| Crystal | Functional | Remark | Adsorption Gibbs free energy ΔG_ads(T, p) at T = 200 °C and p = 10 Pa, harmonic approximation [eV] | Adsorption Gibbs free energy ΔG_ads(T, p) at T = 300 °C and p = 10 Pa, harmonic approximation [eV] | Adsorption Gibbs free energy ΔG_ads(T, p) at T = 400 °C and p = 10 Pa, harmonic approximation [eV] |
|---|---|---|---|---|---|
| MoOBr4 on tetragonal MoSi2(112) with Si termination | RPBE//rev-vdW-DF2 | the same calculation in rev-vdW-DF2 missed its lab check on binding energies; the surface itself rearranges; some starts fell apart, so it may be short-lived | -0.47 | -0.20 | 0.08 |
| HI adsorbed on Mo(110) | RPBE//rev-vdW-DF2 | the same calculation in rev-vdW-DF2 missed its lab check on binding energies; some starts fell apart, so it may be short-lived | 0.78 | 1.00 | 1.22 |
| RuOF adsorbed on Ru(0001) | r²SCAN+rVV10//rev-vdW-DF2 | the same calculation in rev-vdW-DF2 missed its lab check on binding energies; may be bound too weakly, as this method favours another spin | -3.92 | -3.65 | -3.38 |